Calculated properties

Formula, Space group, Functional, Remark, Bulk modulus [GPa]
ZrScTi2Ni8Al4, "I4/mmm, tetragonal", PET-OMat-S (machine-learned potential), -, 152
RbMgMnCl6, "C2, monoclinic", SevenNet-0 (machine-learned potential), doubtful, 17
Zn3SeTe2, "P6_3mc, hexagonal", DFT (PBEsol), -, 54
ordered In0.6Ga0.4Te, "I4/mmm, tetragonal", DFT (PBEsol), -, 50
CuAgGa2Se4, "I-4, tetragonal", DFT (PBEsol), -, 65
ScPtGaAl, Cmc21, MACE-MPA-0 (machine-learned potential), -, 113
Y2SiSe, "R-3m, rhombohedral", DFT (PBEsol), -, 73
Li2CdSiTe4, "I-42m, tetragonal", hybrid DFT (HSE06), -, 29